| Compound | System | Functional | Remark | Average Bader charge of the cations in cation plane 7 [e] | Average Bader charge of the cations in cation plane 8 [e] | Average Bader charge of the cations in cation plane 9 [e] | Average Bader charge of the cations in cation plane 10 [e] | Average Bader charge of the cations in cation plane 11 [e] | Average Bader charge of the cations in cation plane 12 [e] |
|---|---|---|---|---|---|---|---|---|---|
| short-circuited Pt(001)/PbTiO₃(001)/Pt(001) capacitor with a tetragonal P4mm film | 17 cation planes thick, ending in TiO2, fcc Pt strained to fit the film, abrupt single-domain model, with Zr in place of all the outermost cations at its top interface, polarized toward the top interface, planes counted from the interface that the polarization points away from | r²SCAN+rVV10 | not checked against measurements | 2.28 | 1.42 | 2.28 | 1.42 | 2.28 | 1.42 |